DFT results

transition-state theory on HSE06-D3(BJ)//r2SCAN+rVV10 with a ωB97M-V cluster correction predicts that the reaction Si-H* + Si2Cl6 → Si-Si(SiCl3)Cl2* + HCl (ligand exchange on a hydrogen-ended surface; SiCl3 = trichlorosilyl) on H-passivated Si(111) with a single H on every outermost Si atom (1.15 nm² surface cell) (remark: not checked against measurements) has a common logarithm of the rate coefficient in s⁻¹ for reaction from the adsorbed state at T = 300 °C of -10.4 and a common logarithm of the rate coefficient in s⁻¹ for reaction from the adsorbed state at T = 400 °C of -7.0.

transition-state theory on HSE06-D3(BJ)//r2SCAN+rVV10 with a CCSD(T) cluster correction gives the reaction SiH3CH3(g) + H* → SiH2CH3* + H2(g) (exchange with a surface group; the two bonds swap partners) at a surface Ge atom next to Ge on Si(001)-(2×1):H (2.36 nm² surface cell) (remark: not checked against measurements) a common logarithm of the rate coefficient in s⁻¹ for reaction from the adsorbed state at T = 800 °C of 1.9.

transition-state theory on ωB97M-V//r2SCAN+rVV10 with a CCSD(T) cluster correction predicts that the reaction O-GaMe2* → O-Ga(CH2)* + CH4 (hydrogen transfer between ligands; following O-H* + GaMe3 → O-GaMe2* + CH4; the grafted Ga is bonded to one O and one OH of the surface) on silanol-terminated SiO2(101) in the α-cristobalite structure, αOH = 4.9 OH/nm² (single silanols only) (surface cell area 1.63 nm²) (remark: not checked against measurements; a lower path may exist) has a log10 of the rate constant in s⁻¹ at 100 °C of -38.6, a log10 of the rate constant in s⁻¹ at 200 °C of -27.6, a log10 of the rate constant in s⁻¹ at 300 °C of -20.4 and a log10 of the rate constant in s⁻¹ at 400 °C of -15.4.